DFT results

crystal  symmetry  case  theory  avg. 1NN radial relaxation around the defect (+ outward, − inward) [angstrom]  maximum atomic displacement in the host lattice [angstrom]
ZnGaPS  R3m, rhombohedral  neutral antisite phosphorus on the sulfur sublattice, 28-atom simulation cell  r²SCAN  -0.062  0.088
orthorhombic PtSi  -  neutral silicon vacancy, 32-atom simulation cell  PBEsol  -0.007  0.159
ordered HfPtS3.5Se0.5  P1, triclinic  neutral sulfur vacancy (site 3 of 7), 24-atom simulation cell  r2SCAN+D3(BJ)  0.241  0.652
In2Ga3AlAs6  Pm, monoclinic  neutral antisite aluminum on the indium sublattice (site 1 of 2), 24-atom simulation cell  PBEsol  -0.114  0.138
BiSb3S3Te3  Cm, monoclinic  neutral antisite bismuth on the tellurium sublattice (5-fold site), 30-atom simulation cell  PBE+D3(BJ)  -0.052  0.095
Zr4CN  Cmmm, orthorhombic  neutral carbon vacancy, 24-atom simulation cell  PBEsol  0.033  0.051
Ir7Pt  Cmmm, orthorhombic  neutral iridium vacancy (site 3 of 4), 32-atom simulation cell  r²SCAN  -0.026  0.055
CdZn3O4  P3m1  neutral Zn-on-Cd antisite (site 2 of 2), 48-atom cell  r²SCAN  -0.188  0.242
ordered Sn0.3Ge0.3Si0.4  Cm, monoclinic  neutral tin vacancy (next to 4 Si), 30-atom simulation cell  PBEsol  -0.788  2.526
ε-Au3In  -  neutral gold vacancy (site 1 of 2), 32-atom simulation cell  PBEsol  -0.059  0.127
HfSn2Se6  C2/m, monoclinic  neutral antisite hafnium on the tin sublattice, 27-atom simulation cell  PBE+D3(BJ)  -0.045  0.100
In3AlNP3  Amm2, orthorhombic  neutral indium vacancy (next to 2 N and 2 P), 32-atom simulation cell  PBE  0.223  0.589
Na3SbO3  I-43m, cubic  neutral sodium vacancy, 28-atom simulation cell  PBEsol  0.134  0.276
Mg2PCl  P3m1, trigonal  neutral chlorine vacancy, 36-atom simulation cell  PBE  -0.222  0.222
Hf2TiCN2  P3m1, trigonal  neutral carbon vacancy, 24-atom simulation cell  PBE  0.083  0.121
In2GaPAs2  P1, triclinic  neutral antisite indium on the gallium sublattice (next to 3 As and 1 P), 24-atom simulation cell  PBE  0.121  0.150
Be2Li  Fd-3m, cubic  neutral antisite lithium on the beryllium sublattice, 48-atom simulation cell  PBE  0.100  0.126
Lu4NiCd  F-43m, cubic  neutral cadmium vacancy, 24-atom simulation cell  PBEsol  0.013  0.044
ZB InP  -  neutral phosphorus vacancy, 32-atom simulation cell  PBE  -0.212  0.212
FeTaS4  P-6m2, hexagonal  neutral iron vacancy, 24-atom simulation cell  PBE+D3(BJ)  -0.217  0.318
hexagonal CdTe  -  neutral tellurium vacancy, 36-atom simulation cell  PBE  -0.066  0.996
ordered HfS0.5Se0.5Te  P3m1, trigonal  neutral sulfur vacancy, 24-atom simulation cell  PBE+D3(BJ)  0.053  0.054
NbWS2Se2  P-6m2, hexagonal  neutral antisite niobium on the tungsten sublattice, 24-atom simulation cell  rev-vdW-DF2  0.030  0.034
SrS2  I4/mcm, tetragonal  neutral sulfur vacancy, 24-atom simulation cell  r²SCAN  -0.319  0.319
Mg4CdZnO6  P-3m1, trigonal  neutral antisite cadmium on the magnesium sublattice (site 2 of 2), 48-atom simulation cell  PBEsol  0.122  0.131
ordered GaSb0.5As0.5  P-4m2, tetragonal  neutral antimony vacancy, 32-atom simulation cell  PBEsol  -0.348  0.792
Nb2CuAl  Pmmm, orthorhombic  neutral antisite niobium on the copper sublattice, 32-atom simulation cell  PBEsol  0.025  0.060
In6PAs5  P3m1, trigonal  neutral indium vacancy (site 1 of 6), 36-atom simulation cell  PBE  -0.336  0.403
TiMoS3Se  P3m1, trigonal  neutral selenium vacancy, 24-atom simulation cell  r2SCAN+D3(BJ)  0.235  0.661
SnCdSeTe  R3m, rhombohedral  neutral tellurium vacancy, 28-atom simulation cell  r²SCAN  -0.154  0.507
ordered CdS0.4Se0.4Te0.2  I-4m2, tetragonal  neutral cadmium vacancy (next to 4 S), 30-atom simulation cell  PBEsol  -0.032  0.191
Pd6GeSi2  P3, trigonal  neutral antisite silicon on the palladium sublattice (11-fold site), 27-atom simulation cell  PBE  -0.030  0.452